Crystal  Symmetry  System  Functional  Remark  Result
bare Si(100), with buckled dimers (p(2×2))  -  Cl atom (bonded to Si; Cl-Si 2.08 Å; one of 4 alike) of intact adsorbed Si2Cl6, coverage 0.85 per nm²  PBEsol ΔSCF on r²SCAN+rVV10 geometries  not checked against measurements; at best metastable, as a reacted form is lower  core-level Cl 2p3/2 binding-energy shift (relative to Cl bonded to Si in gaseous Si2Cl6) -2.20 eV
isolated neutral Be–Ru diatomic system  -  screened-to-unscreened ratio of the internuclear potential, for the lowest state found  scalar-relativistic r²SCAN  not checked against measurements  screening function (0.9 Å apart) 0.0165; screening function (1 Å apart) 0.0110; screening function (1.1 Å apart) 0.00724; screening function (1.2 Å apart) 0.00463; screening function (1.3 Å apart) 0.00285; screening function (1.4 Å apart) 0.00133
amorphous MoO3 with 4.1 OH per nm² (a model of molybdenum's native oxide)  -  reaction Hf(NMe2)4 → Hf(NMe2)3* + NMe2* (Hf(NMe2)4 = tetrakis(dimethylamido)hafnium) at a full inhibitor layer of (dimethylamino)trimethylsilane (bound by SiMe3(NMe2) + H* → SiC3H9* + C2H7N; 2.7 per nm²), less one molecule per cell,, 1.46 nm² cell, gas at 10 Pa  transition-state theory on HSE06-D3(BJ)//r²SCAN+rVV10  not checked against measurements; from a constrained structure, not a true saddle; one patch of a glass that a learned potential made; with estimated vibrations  log10 of the rate constant of the reaction from the adsorbed state in s⁻¹ (250 °C) -4.9
copper dialuminide (CuAl2)  #140  aluminum vacancy diffusion, diffusion of the material's own atoms  PBEsol on r²SCAN geometries  not checked against measurements; activation energies built on it missed their lab check  migration barrier (within the (110) plane) 0.54 eV; upper bound on the migration barrier (in all three dimensions) 1.05 eV
rock salt GaN  -  at the equilibrium lattice parameters  HSE06 on r²SCAN+rVV10 geometries  not checked against measurements  highest filled level relative to the wurtzite phase's (aligned at the anions) 0.11 eV; lowest empty level relative to the wurtzite phase's (aligned at the anions) -1.08 eV
cyclo[CH2CH2CH2CH2CH2]* -> cyclo[CH2CH2CH2CH2CH]* + H* on Si-terminated NbSi2(10-12)  -  -  RPBE//rev-vdW-DF2  not checked against measurements  reaction energy (each species adsorbed separately) -0.07 eV
O3/Ir(111)  -  -  optB88-vdW//rev-vdW-DF2  the same calculation in rev-vdW-DF2 missed its lab check on binding energies; some starts fell apart, so it may be short-lived  harmonic free energy of adsorption at 10 Pa (200 °C) -1.51 eV; harmonic free energy of adsorption at 10 Pa (300 °C) -1.26 eV; harmonic free energy of adsorption at 10 Pa (400 °C) -1.02 eV
gas-phase dissociative ionization e⁻ + InH2(NEtMe) → InH2 + NEtMe⁺ (rearranged) + 2 e⁻  -  -  PBE0-D3(BJ)//ωB97X-D3(BJ)  not checked against measurements  thermochemical threshold energy at 0 K 7.81 eV
bare Ru(0001)  -  O atom (bonded to S, and to Ru of the surface; one of 2 alike) of intact adsorbed MeSO3H, coverage 0.99 per nm²  PBEsol ΔSCF on r²SCAN+rVV10 geometries  its lab check passed, but had no case like this; at best metastable, as a reacted form is lower  core-level O 1s binding energy (from the Fermi level, calibrated to one measured line) 532.74 eV
beta-Si3N4  P63/m  O on N's site next to a vacancy of N, charge +1, spin 1/2, on the N site with 3 Si at a mean 1.73 Å and the N site with 3 Si at a mean 1.74 Å, about Cs symmetry, nucleus: Si with 3 N at 1.71 Å, 2.51 Å from the atom with the most spin  DD-PBE0 on HSE06 geometries  this charge is never the stable one; the isotropic part lacks core polarization  isotropic ²⁹Si hyperfine coupling a -268 MHz; axial ²⁹Si hyperfine coupling b (A∥ = a + 2b) -27.4 MHz
bare TiN(100) surface  -  MoOF4 adsorbed on a full inhibitor layer of aniline (bound by aniline → C6H6N* + ½ H2; 4.5 per nm²), less one molecule per cell,, 1.78 nm² surface unit cell, gas-phase pressure of 10 Pa  transition-state theory on rev-vdW-DF2//r²SCAN+rVV10  not checked against measurements; with estimated vibrations  log10 of the equilibrium fractional coverage by the intact molecule, ignoring reactions (400 °C) 0.0
the gas-phase dissociation SiEt3⁺ → SiEt2 + C2H5⁺  -  -  ωB97M-V//ωB97X-D3(BJ)  not checked against measurements  dissociation energy at 0 K 4.54 eV
aqueous-phase reaction C2H4O2S = C2H3O2S⁻ + H⁺  -  ligand, in any protonation state: thioglycolate  ωB97M-V/SMD//B3LYP-D4 with 12 explicit outer waters plus a DLPNO-CCSD(T) correction found without them  the method's mean absolute error on like measurements is 1.0 log units  pKa at 25 °C 5.3
amorphous SiO2 with 4.1 OH per nm²  -  inhibitor layer of FC6H4NH2 (bound by FC6H4NH2 + OH* → C6H5NF* + H2O), 1.45 nm² cell, 0.7 molecules per nm²  r²SCAN+rVV10  one patch of a glass that a learned potential made; the slab has a lower form; this layer may not form  highest occupied level of the slab (relative to vacuum) -5.46 eV; lowest unoccupied level of the slab (relative to vacuum) -1.70 eV
gas-phase ion-pair formation e⁻ + SiF3(NMe2) → SiF3⁻ + NMe2⁺ + e⁻  -  -  PBE0-D3(BJ)//ωB97X-D3(BJ)  not checked against measurements; a ground state's spin is unsure; the ion is taken intact, though it has a lower isomer  thermochemical threshold energy at 0 K 10.71 eV
substitutional Si_(1−x)Tl_x (Fd-3m, x = 3.12%, [Tl] = 1.5×10²¹ cm⁻³)  -  neutral dopants in a periodic supercell, undoped r2SCAN lattice parameters, without SOC  LAK on r²SCAN geometries  not checked against measurements  shift on doping of the lowest level into which the valence band edge splits -0.764 eV; spectral weight of the lowest level into which the valence band edge splits 22 %; shift on doping of the second-lowest level into which the valence band edge splits 0.407 eV; spectral weight of the second-lowest level into which the valence band edge splits 74 %
indium gallium oxide (amorphous, 1 In per 1 Ga)  -  Ga atom (bonded to 4 O; 3.58 Å from the defect) at interstitial H (charge -1; as H on metal; nearest metals Ga at 1.5 Å, In at 1.9 Å, In at 3.1 Å, Ga at 3.2 Å and Ga at 3.2 Å)  r2SCAN  such values missed their lab check; a learned potential made the glass; usually not the lowest form at this charge  quadrupole coupling C_Q of ⁷¹Ga 33.7 MHz; field-gradient asymmetry η 0.44
aqueous conversion of [CdF3(H2O)2]⁻ (distorted trigonal bipyramidal, singlet) to [CdF3(H2O)4]⁻ (pentagonal bipyramidal, singlet)  -  stoichiometry completed with H₂O(l)  r²SCAN-D4/SMD//B3LYP-D4 with no outer waters  not checked against measurements  standard Gibbs energy change at 25 °C -0.1 kJ/mol
the gas-phase dissociative electron attachment e⁻ + SiMe3(OPh) → SiMe3 + OPh⁻  -  -  PBE0-D3(BJ)//ωB97X-D3(BJ)  not checked against measurements  thermochemical threshold energy at 0 K 1.94 eV
the reaction HfHCl* → HfH* + Cl* on Hf/N-terminated HfN(100)  -  -  r²SCAN+rVV10//rev-vdW-DF2  the same calculation in rev-vdW-DF2 missed its lab check; the program warned about an electronic state  activation barrier from the adsorbed reactant 1.14 eV
gaseous InHI⁺  -  cation of: hydridoiodoindium  ωB97M-V//ωB97X-D3(BJ)  -  ground-state spin multiplicity 1
hydrogenated amorphous silicon carbonitride (a-SiCN:H, 39 at.% H, Si36N22C28H54 cell)  -  reaction Si-H + NH3 → Si-NH2 + H2 of one molecule with one Si-H bond, one representative 1.49 Å bond, attacked Si coordinated by 2 H and 2 C, leaving H by 1 Si  r²SCAN on r²SCAN+rVV10 geometries  not checked against measurements; the glass is a bond-switching model; includes a lasting rearrangement of the glass  energy of the molecule beside the bond before it reacts (relative to the free gas and the empty glass) -0.02 eV
gas-phase dissociation TiCpMe → TiCp + CH3  -  -  PBE0-D3(BJ)//ωB97X-D3(BJ)  not checked against measurements; a ground state's spin is unsure  bond dissociation energy at 0 K 2.91 eV
the gas-phase dissociative electron attachment e⁻ + Ru(allyl)Br → Ru(allyl) + Br⁻  -  -  CCSD(T)//ωB97X-D3(BJ)  not checked against measurements  thermochemical threshold energy at 0 K 0.35 eV